Simulation summary

[ωB97M-V without VV10//ωB97X-D3(BJ)] gaseous TiCl4, name: titanium tetrachloride: permanent electric dipole moment = 0.00 D
[scalar-relativistic r2SCAN] isolated neutral I–W atom pair, sign convention: + for a positive W end, state: lowest found: electric dipole moment μ(r = 0.9 Å) = -3.98 D, electric dipole moment μ(r = 1 Å) = -3.12 D, electric dipole moment μ(r = 1.1 Å) = -2.15 D, electric dipole moment μ(r = 1.2 Å) = -1.55 D, electric dipole moment μ(r = 1.3 Å) = -1.67 D, electric dipole moment μ(r = 1.4 Å) = -0.36 D
[PBE0-D3(BJ)] gaseous Ni(MeCp)2: total dipole moment = 0.48 D, energy of the highest occupied molecular orbital = -5.03 eV, calculated ΔE_HOMO-LUMO = 4.20 eV, E_ZPVE = 584.2 kJ/mol, standard-state entropy at 298 K = 483 J/(mol K), ω of the strongest IR band (harmonic) = 786 cm⁻¹
[PBE0-D3(BJ)] gaseous SMe: total dipole moment = 1.71 D, energy of the highest occupied molecular orbital = -6.62 eV, calculated ΔE_HOMO-LUMO = 2.85 eV, E_ZPVE = 93.4 kJ/mol, standard-state entropy at 298 K = 244 J/(mol K), ω of the strongest IR band (harmonic) = 578 cm⁻¹
[PBE0-D3(BJ)] gaseous Ir(thd)(chd), chd: 1,3-cyclohexadiene, thd: 2,2,6,6-tetramethyl-3,5-heptanedionato: total dipole moment = 1.37 D, energy of the highest occupied molecular orbital = -5.80 eV, calculated ΔE_HOMO-LUMO = 4.65 eV, E_ZPVE = 1072.8 kJ/mol, standard-state entropy at 298 K = 632 J/(mol K), ω of the strongest IR band (harmonic) = 1577 cm⁻¹
[ωB97M-V without VV10//ωB97X-D3(BJ)] gaseous SnCl4(PH3), name: tetrachloro(phosphine)tin: permanent electric dipole moment = 5.00 D
[ωB97M-V without VV10//ωB97X-D3(BJ)] gaseous GeMeBr, name: bromo(methyl)germanium: permanent electric dipole moment = 2.40 D
[ωB97X-V] gaseous MoH(OSi(OSiH3)3)Cl4 (remark: a species has a lower, rearranged form): magnitude of the dipole moment = 1.69 D
[PBE0-D3(BJ)] gaseous GaCl(NH2)2: total dipole moment = 2.93 D, energy of the highest occupied molecular orbital = -7.42 eV, calculated ΔE_HOMO-LUMO = 6.54 eV, E_ZPVE = 136.9 kJ/mol, standard-state entropy at 298 K = 346 J/(mol K), ω of the strongest IR band (harmonic) = 289 cm⁻¹
[PBE0-D3(BJ)] gaseous Ru(PhEt)(cod), PhEt: ethylbenzene, cod: 1,5-cyclooctadiene: total dipole moment = 2.29 D, energy of the highest occupied molecular orbital = -5.32 eV, calculated ΔE_HOMO-LUMO = 4.85 eV, E_ZPVE = 896.9 kJ/mol, standard-state entropy at 298 K = 512 J/(mol K), ω of the strongest IR band (harmonic) = 2993 cm⁻¹
[ωB97X-D3(BJ)] gaseous Ir(cyclo[C(CHCH3)CHCHCHCH])(chd), chd: 1,3-cyclohexadiene: magnitude of the dipole moment = 0.80 D
[PBE0-D3(BJ)] gaseous Ga(NEtMe): total dipole moment = 0.87 D, energy of the highest occupied molecular orbital = -5.99 eV, calculated ΔE_HOMO-LUMO = 4.86 eV, E_ZPVE = 286.5 kJ/mol, standard-state entropy at 298 K = 349 J/(mol K), ω of the strongest IR band (harmonic) = 2964 cm⁻¹
[ωB97M-V without VV10//ωB97X-D3(BJ)] gaseous Mg(OMe)2, name: dimethoxomagnesium: permanent electric dipole moment = 0.00 D
[ωB97X-D3(BJ)] gaseous RhH(SiHCl2)Cl(CO)2: magnitude of the dipole moment = 3.25 D
[ωB97M-V without VV10//ωB97X-D3(BJ)] gaseous InCl2(OtBu), name: (tert-butoxo)dichloroindium: permanent electric dipole moment = 2.58 D
[ωB97M-V without VV10//ωB97X-D3(BJ)] gaseous Nb(OEt)5, name: pentaethoxoniobium: permanent electric dipole moment = 1.40 D
[ωB97M-V without VV10//ωB97X-D3(BJ)] gaseous AsO2Br, name: bromodioxoarsenic: permanent electric dipole moment = 2.48 D
[ωB97X-D3(BJ)] gaseous IrH(C2H4)(SiH3)(acac), acac: acetylacetonate: magnitude of the dipole moment = 3.88 D
[scalar-relativistic r2SCAN] isolated neutral Cr–Xe atom pair, sign convention: + for a positive Xe end, state: lowest found: electric dipole moment μ(r = 0.3 Å) = 2.05 D, electric dipole moment μ(r = 0.35 Å) = 0.52 D, electric dipole moment μ(r = 0.4 Å) = -0.89 D, electric dipole moment μ(r = 0.45 Å) = -2.15 D, electric dipole moment μ(r = 0.5 Å) = -1.95 D, electric dipole moment μ(r = 0.6 Å) = -2.25 D
[scalar-relativistic r2SCAN] an isolated pair of neutral Si and Cd atoms, lowest electronic state found, positive if the Cd end is positive: electric dipole moment μ(r = 0.2 Å) = -0.50 D, electric dipole moment μ(r = 0.25 Å) = -1.56 D, electric dipole moment μ(r = 0.3 Å) = -1.06 D, electric dipole moment μ(r = 0.35 Å) = -0.90 D, electric dipole moment μ(r = 0.4 Å) = -0.87 D, electric dipole moment μ(r = 0.45 Å) = -0.32 D
[ωB97X-D3(BJ)] gaseous NbHF4: magnitude of the dipole moment = 0.09 D
[ωB97M-V without VV10//ωB97X-D3(BJ)] gaseous BH(OMe)2, name: dimethoxyborane: permanent electric dipole moment = 1.58 D
[scalar-relativistic r2SCAN] isolated neutral Cr–Mn atom pair, sign convention: + for a positive Mn end, state: lowest found: electric dipole moment μ(r = 1.1 Å) = -0.37 D, electric dipole moment μ(r = 1.2 Å) = -0.45 D, electric dipole moment μ(r = 1.3 Å) = -0.44 D, electric dipole moment μ(r = 1.4 Å) = -0.42 D, electric dipole moment μ(r = 1.5 Å) = -0.43 D, electric dipole moment μ(r = 1.6 Å) = -0.49 D
[ωB97M-V without VV10//ωB97X-D3(BJ)] gaseous HfF, name: hafnium monofluoride: permanent electric dipole moment = 1.87 D
[ωB97M-V without VV10//ωB97X-D3(BJ)] gaseous ScCp, name: (cyclopentadienyl)scandium: permanent electric dipole moment = 0.34 D
[scalar-relativistic r2SCAN] isolated neutral Mg–Hf atom pair, sign convention: + for a positive Hf end, state: lowest found: electric dipole moment μ(r = 0.25 Å) = 0.59 D, electric dipole moment μ(r = 0.3 Å) = 0.42 D, electric dipole moment μ(r = 0.35 Å) = -0.12 D, electric dipole moment μ(r = 0.4 Å) = -0.54 D, electric dipole moment μ(r = 0.45 Å) = -1.13 D, electric dipole moment μ(r = 0.5 Å) = -2.07 D
[ωB97M-V without VV10//ωB97X-D3(BJ)] gaseous RuClBr2, name: dibromochlororuthenium: permanent electric dipole moment = 0.38 D
[ωB97X-D3(BJ)] gaseous Ga(CH3)2(OOH): magnitude of the dipole moment = 1.15 D
[ωB97X-D3(BJ)] gaseous Rh(SiH3)2Cl(CO)2: magnitude of the dipole moment = 3.46 D
[PBE0-D3(BJ)] gaseous [SnI4]2: total dipole moment = 0.04 D, energy of the highest occupied molecular orbital = -7.76 eV, calculated ΔE_HOMO-LUMO = 4.15 eV, E_ZPVE = 13.7 kJ/mol, standard-state entropy at 298 K = 696 J/(mol K), ω of the strongest IR band (harmonic) = 221 cm⁻¹
[scalar-relativistic r2SCAN] isolated neutral Re–Pb atom pair, sign convention: + for a positive Pb end, state: lowest found: electric dipole moment μ(r = 1 Å) = -1.84 D, electric dipole moment μ(r = 1.1 Å) = -2.38 D, electric dipole moment μ(r = 1.2 Å) = -2.36 D, electric dipole moment μ(r = 1.3 Å) = -1.89 D, electric dipole moment μ(r = 1.4 Å) = -0.29 D, electric dipole moment μ(r = 1.5 Å) = 0.23 D
[rev-vdW-DF2] gaseous GaC14H32NO, the monomer of Ga2(C6H14NO)2(tBu)4 (C6H14NO has SMILES CC(C)(C)NCC[O-]), from the crystal with space group P21/c, 2 formula units per primitive cell: dipole moment magnitude = 5.26 D